Computed values

formula	space group	case	functional	remark	result
F/2H-MoS2 (adatom on a free-standing monolayer, ε_xx = ε_yy = +2%)	-	-	dielectric-dependent range-separated hybrid r2SCAN	-	lowest-energy charge state for a mid-gap Fermi level 0.00 e; upper limit of the stable charge-state range 1 e; smallest stable q (signed) -1 e
gas-phase ion-pair formation e⁻ + Mg(OH)(hfac) → Mg(OH)⁺ + hfac⁻ + e⁻	-	hfac: hexafluoroacetylacetonato	PBE0-D3(BJ)//ωB97X-D3(BJ)	not checked against measurements	minimum energy thermochemically required for the reaction at 0 K 8.79 eV
elementary step SiH3Cl* → SiH2Cl* + H* on CoSi(100) (Co/Si termination) precovered with 1.9 ethylcyclopentadienyl (EtCp) per nm²	-	periodic surface cell of 1.56 square nanometres	r2SCAN+rVV10//rev-vdW-DF2	the same calculation in rev-vdW-DF2 missed its lab check on clean surfaces' barriers; the slab's lower magnetic state isn't used	activation energy of the reverse reaction from the separately adsorbed products 0.65 eV; E_TS − E(gas-phase reactant) -1.29 eV
W (tungsten)	Pm-3n	vacancy-assisted Si migration, substituting for W, as a complex with a vacant W site	RPBE on r2SCAN geometries	not checked against measurements	migration energy in the (001) plane 2.51 eV; upper bound on the migration barrier for three-dimensional diffusion 2.65 eV; highest saddle-point energy for solute jumps, relative to the most stable solute–vacancy pair 1.31 eV; solute–vacancy binding enthalpy at 0 K (positive when the pair is bound) 0.26 eV
beta-silicon carbide	-	N_{i}, μ_tot(q = +1) = 0 μB, μ_tot(q = 0) = 1 μB	DFT-HSE06	the spin is unsure; such barriers missed their lab check, and real ones can be far lower	E_b,n (classical, CC diagram, q = +1 before capture) 0.16 eV; E_b (Marcus), electron capture, q = +1 0.22 eV; classical barrier to hole trapping by the defect in charge state 0, from configuration-coordinate curves 0.41 eV; Marcus barrier for valence-band hole capture by the 0 charge state 0.22 eV
reconstructed β-Si3N4(0001) without any termination	-	one impact of a neutral 25 eV Ar atom, incident along the normal, aimed at a point 0.1 Å from the highest Si atom, on a line that passes 0.10 Å from Si 0.6 Å below the top and 1.66 Å from N at the top, slab at 0 K, at the moment of the greatest force on the projectile	RPBE on r2SCAN geometries	not checked against measurements; one trajectory, not a mean	potential energy V (zero for the slab at rest with the projectile far away) 15.19 eV
the reactant complex of the gas-phase protolysis RhCl(PF3)2 + CH3CH(CH3)OH → Rh(CH3CH(CH3)O)(PF3)2 + HCl	-	singlet	ωB97X-D3(BJ)	-	S − ΣS(free reactants) at 298 K, 1 bar -183.5 J/(mol K); net Hirshfeld charge on the first reactant moiety -0.17 e
cubic Y2O3	Ia-3	vacancy of Y next to interstitial H, charge -2, C1 symmetry, local vibrational mode: the 2nd highest of 3 found about its light atoms, a bend or wag of H across its bond to O	PBEsol at r2SCAN's lattice	-	ν_harm 818 1/cm
hydroxylated α-Al2O3(0001), with 5.1 terminal OH and 5.1 bridging OH per nm²	-	reaction O-H* + Si2Cl6 → O-Si(SiCl3)Cl2* + HCl (first ligand exchange; SiCl3 = trichlorosilyl), 1.37 nm² cell	transition-state theory on HSE06-D3(BJ)//r2SCAN+rVV10	r2SCAN+rVV10 missed its lab check on barriers; a higher saddle may lie on the way	log10(k_f/s⁻¹) at 400 °C starting from the adsorbed pre-reaction complex 10.6
otherwise clean AlSb(110)	-	reaction CH3* + H* → CH4(g) (recombinative desorption) at two top atoms that face each other across a trough (Al-CH3 and Sb-H), 1.61 nm² cell	transition-state theory on ωB97M-V//r2SCAN+rVV10	r2SCAN+rVV10 missed its lab check on barriers	log10 of the rate coefficient for crossing the barrier, in s⁻¹, at 400 °C 2.2; log10 of the rate coefficient for crossing the barrier, in s⁻¹, at 550 °C 4.1; log10 of the rate coefficient for crossing the barrier, in s⁻¹, at 700 °C 5.3
interstitial H near the interfaces of the HfO2/SiO2 stack on Si(110)	-	Δz = 6.5 Å into Si from interface 1 (top (110) face, Si against SiO2), 2 Si bonded in the +1 state, 1 Si in the -1 state	DFT-HSE06	one site in one model; a metastable level; this method missed its lab check; includes rebonding	vertical charge transition level above the Si VBM (charge -1 → 0) 0.27 eV; lattice relaxation energy following the vertical -1 → 0 transition 0.32 eV; configuration coordinate displacement ΔQ for the 0/-1 transition 5.3 amu^½ Å
AlH(CH3)2(ads) → AlH(CH3)(ads) + CH3(ads) on the Al-terminated (110) surface of Al3Ta at a N(CH3)2 precoverage of 3.6 nm⁻²	-	periodic surface cell of 1.4 square nanometres	r2SCAN+rVV10//rev-vdW-DF2	the same calculation in rev-vdW-DF2 missed its lab check on clean surfaces' barriers; the layer rearranges into a higher form than its reference, and a lower one may exist; any barrier to entering the layer is left out; only an estimate, as no saddle converged	E_TS − E(gas-phase reactant) -1.09 eV
O-exchanged, initially bare ZrN(100) (4.8 N nm⁻² replaced)	-	in-plane supercell area: 0.84 nm2	r2SCAN+rVV10	-	mean net atomic charge (Bader) of added O with 5 Zr neighbors -1.53 e; mean O-Zr bond distance for added O coordinated to 5 Zr 2.362 angstrom
near-interfacial interstitial C in a stack of nitrided SiO2 on the polar faces of 4H-SiC	-	0.6 Å into the amorphous SiO2 from interface 2, the C face, (000-1), of 4H-SiC against nitrided SiO2, bonded to 1 C + 3 Si at charge +2, bonded to 1 C + 2 Si at charge -4	DFT-HSE06	one site in one model; its depth differs with its charge	net spin magnetic moment in charge state +2 0.00 Bohr magnetons; shortest bond length of the C atom, to C, charge state +2 1.276 angstrom; partial charge of the carbon atom from intrinsic atomic orbitals, charge state +2 -0.67 e
amorphous Nb2O5	-	reaction Nb-O + CH3OH → Nb-OCH3 + H-O of one molecule with one Nb-O bond, at one 2.15 Å bond picked as typical, with the attacked Nb bonded to 6 O, and the leaving O to 3 Nb at angles of 118° and 131° to the bond	r2SCAN+rVV10	this method missed its lab check on reaction energies; a learned potential made the glass; other bonds change too; the search is unsure in glasses with a metal; the attacked bond doesn't fully break	net reaction energy E_rxn (reference: molecule in vacuum and empty glass matrix, negative values favorable) 0.71 eV
a-Ga2O3	-	O atom (bonded to 3 Ga; 3.62 Å from the defect) at an O vacancy holding one H (charge +1; as H on metal; the missing O was bonded to 3 Ga; nearest metals Ga at 1.9 Å, Ga at 2.1 Å, Ga at 2.1 Å, Ga at 3.0 Å and Ga at 3.2 Å)	LAK on r2SCAN geometries	such values missed their lab check; a learned potential made the glass	¹⁷O QCC (C_Q) 4.64 MHz
bixbyite In2O3	Ia-3	P on O's site, charge +2, spin 1/2, about C1 symmetry, nucleus: O with 1 P at 1.61 Å and 2 In at 2.25 to 2.26 Å, 1.61 Å from the atom with the most spin	DFT-HSE06	this charge is never the stable one	¹⁷O Fermi contact term -11.1 MHz; uniaxial hyperfine constant b of the oxygen-17 nucleus (A∥ = a + 2b) -18.5 MHz; ¹⁷O nuclear quadrupole coupling e²Qq/h 6.31 MHz; η 0.88; integrated spin magnetization in the atom's Voronoi volume 0.103 electrons; net s-electron spin within the atom's projector augmented-wave sphere 0.002 electrons
amorphous In-Ga-Zn-O (In:Ga:Zn = 2:1:1)	-	In atom (bonded to 6 O; 3.91 Å from the defect) at an O vacancy (charge +2; the missing O was bonded to 2 Ga and 1 Zn; nearest metals Ga at 1.8 Å, Zn at 1.9 Å, Ga at 2.7 Å, Ga at 2.7 Å and Ga at 3.4 Å)	HSE06 on r2SCAN geometries	such values missed their lab check, which had only other elements; a learned potential made the glass	¹¹⁵In nuclear quadrupole coupling constant (C_Q) -146 MHz
precursor complex in the gas-phase ligand metathesis of TaF5 with SiCl(CH3)3 giving TaClF4 and SiF(CH3)3	-	multiplicity = 1	PBE0-D3(BJ)//ωB97X-D3(BJ)	not checked against measurements	relative enthalpy at 298 K (vs. separated reactants) -46.2 kJ/mol
monoclinic hafnium dioxide	P2_1/c	Lu_{Hf}–Li_{i} pair, ground-state configuration in each charge state	HSEsol	the supercell may bias an open shell's anisotropy; not checked against measurements	lowest eigenvalue of the elastic dipole tensor in charge state +1, with the Fermi level at the VBM (positive for lattice expansion) 4.2 eV; middle principal elastic dipole moment at charge +1, Fermi level at VBM (sign convention: positive expands the crystal) 7.4 eV; largest elastic dipole eigenvalue at charge +1, Fermi energy at the valence-band maximum (positive if the lattice expands) 15.4 eV
Hf(cyclo[CCHCHCHCH])CpCl2 adsorbed on Si-terminated HfSi(210) (axes b < c < a)	-	-	rev-vdW-DF2	this method missed its lab check; an adsorbate's ring lies on the surface, and has nearly left its metal	ΔE_f [Hf(s), CH4(g), HCl(g), H2(g) reference] 4.95 eV
ordered Ga0.25Al0.75P	P-43m	In_{Ga}, chemically ordered alloy	DFT-r2SCAN	-	net atomic charge of In from Bader analysis, defect charge state 0 0.95 e
clean (2 × 1) Ge(001) surface	-	band of the symmetric P-H stretch of PH2 bonded to Ge (one mode per cell) at the reacting site after the step PH3(g) → PH2* + H* (at the two atoms of one dimer (bare Ge and bare Ge)), slab model with a cell area of 2.6 nm²	rev-vdW-DF2	the product may have lower forms	ν̃_harm 2249 1/cm
rock-salt Al0.67Sc0.33N co-doped with 2.08 at.% Zn and 2.08 at.% Si (cation basis)	-	unstressed, disorder represented by a single Al30Sc16SiZnN48 quasirandom cell	DFT-r2SCAN	the same calculation in r2SCAN+rVV10 missed its lab check	relative energy (wurtzite phase = 0) 169.1 meV per formula unit
V_O near the HfO2/GaAs(001) interface (Ga-terminated GaAs)	-	0.1 Å into the GaAs from interface 1, the upper cation-terminated (001) face of GaAs against HfO2, total charge 0, reaction: the O vacancy + H2 → 2 H on its cations	HISS + transition-state theory with a kT/h prefactor	one path at one site in one model; the products have a lower arrangement; not checked against measurements	log10 k_r (s⁻¹, ZPE-corrected, T = 125 °C) -4.2; log10 k_r (s⁻¹, ZPE-corrected, T = 400 °C) 3.0
bare (110) facet of GaAs	-	band of the symmetric N-C stretch of CH3 bonded to N (one mode per cell) at the reacting site after the step SiMe3(NMe2) → SiMe3* + NMe2*, slab model with a cell area of 1.4 nm²	rev-vdW-DF2	the product may have lower forms	ν̃_harm 951 1/cm
ZnF2(110) slab	-	ligand transfer F* + SiBr4 → Br* + SiFBr3, which hands Br to a top Zn atom (originally bonded to 5 F), in-plane supercell area: 1.65 nm2	r2SCAN+rVV10	this method missed its lab check on barriers	E(TS) − E(adsorbed state) 0.70 eV; relative energy of the transition state, with the separated reactants as zero -0.25 eV; reverse barrier from the adsorbed products 1.14 eV
reaction SiH2Cl2* → SiH2Cl* + Cl* on Si-terminated PtSi(011) (axes b < a < c) precovered with 17.7 Pt per nm²	-	periodic surface cell of 1.58 square nanometres	optB88-vdW//rev-vdW-DF2	the same calculation in rev-vdW-DF2 missed its lab check on clean surfaces' barriers; an adsorbed state may be short-lived; it may split as it lands; the path may rise further; only an estimate, as no saddle converged; further bonds break past the saddle	barrier height from the adsorbed reactant to the transition state 0.10 eV
gaseous i-C3F7	-	name: heptafluoroisopropyl radical	binary-encounter-Bethe (BEB) theory on G0W0 levels//ωB97X-D3(BJ)	not checked against measurements	electron energy E_max at peak ionization cross section 118 eV
monolayer Al2Se2Te in the α-In2Se3 structure with atomic sequence Se–Al–Se–Al–Te from bottom to top	-	reference: polar form with bottom tetrahedral metal, AbCaB configuration with both cations octahedral and the middle anion centred, at its own equilibrium lattice constant	DFT-r2SCAN	not checked against measurements	total energy minus that of the polar structure 436.55 meV per 5-atom cell
(111) crystal plane of beta-phase PbF2, as a surface	-	reaction Pb(NH3)* + 2 F* → Pb vacancy + PbF2(NH3)(g) at a top Pb atom (originally bonded to 7 F), in-plane supercell area: 1.35 nm2	HSE06-D3(BJ)//r2SCAN+rVV10	not checked against measurements; the vacancy's form may be peculiar to r2SCAN+rVV10	etch product desorption energy 2.87 eV
an As vacancy near the interface of Al2O3 on Ga-terminated GaAs(001)	-	4.7 Å into the GaAs from interface 1, the upper cation-terminated (001) face of GaAs against Al2O3, at a site bonded to 4 Ga	HISS	one site in one model; the defect moves or rebonds away from this site; the same calculation in HSE06 missed its lab check	defect effective U parameter centered on charge state -1 0.36 eV; defect effective U parameter centered on charge state -2 -0.57 eV